| Crystal | Symmetry | Case | Method | Remark | Result |
|---|---|---|---|---|---|
| Ti5CuNi2 | P42/mmc | - | r2SCAN+rVV10 | - | density of electronic states g(E) within roughly 0.4 eV on either side of the Fermi level 1.449 states/eV per atom; total-energy difference E − E(ordered I4/mmm) -2.712 meV per atom |
| ZnLa5S8 | I-4 | - | r2SCAN | - | density of electronic states g(E) within roughly 0.4 eV on either side of the Fermi level 0.231 states/eV per atom |
| Nb$_3$Zr$_3$N$_4$O$_6$ | Amm2 | - | MS-B86bl | doubtful: the average over energy may be far from the value at the Fermi level itself, and can even change the other way | density of electronic states g(E) within roughly 0.4 eV on either side of the Fermi level 0.344 states/eV per atom |
| Y3P2Bi | P-3m1 | at 2 GPa | HSE06 | - | density of electronic states g(E) within roughly 0.4 eV on either side of the Fermi level 0.172 states/eV per atom |
| ordered NbRhAs$_{0.75}$P$_{0.25}$ | Pm | - | PBEsol | - | density of electronic states g(E) within roughly 0.4 eV on either side of the Fermi level 0.668 states/eV per atom |
| RhIrSrO$_6$ | P$\bar{3}$1c | - | optB88-vdW | - | density of electronic states g(E) within roughly 0.4 eV on either side of the Fermi level 0.681 states/eV per atom; spin polarisation near the Fermi level 7.85 %; max. atomic spin moment m$_s$ 0.733 μB |
| IrCu$_3$Nb$_2$ | P6$_3$/mmc | - | PBEsol | - | density of electronic states g(E) within roughly 0.4 eV on either side of the Fermi level 0.903 states/eV per atom |
| NbB | Pnma | - | MS0 | - | density of electronic states g(E) within roughly 0.4 eV on either side of the Fermi level 0.220 states/eV per atom |
| BaScP2O8 | P-3m1 | - | HSE06 | - | density of electronic states g(E) within roughly 0.4 eV on either side of the Fermi level 0.562 states/eV per atom |
| RhC$_4$N$_2$H$_4$Br$_2$ | Cmmm | - | PBEsol+SOC | - | density of electronic states g(E) within roughly 0.4 eV on either side of the Fermi level 0.164 states/eV per atom; max. atomic spin moment m$_s$ 0.585 μB; maximum on-site orbital magnetic moment (absolute value) 0.028 μB |
| Ca3SnGe5P6 | Cm | - | PBEsol | - | density of electronic states g(E) within roughly 0.4 eV on either side of the Fermi level 0.123 states/eV per atom |
| W$_3$NbS$_3$Se$_5$ | P3m1 | +1% biaxial strain in the (0001) plane | rev-vdW-DF2 | - | density of electronic states g(E) within roughly 0.4 eV on either side of the Fermi level 0.262 states/eV per atom; total energy per atom referenced to zero strain 2.634 meV per atom; average in-plane stress (σ$_{xx}$ + σ$_{yy}$)/2 (tensile > 0) 2.279 GPa |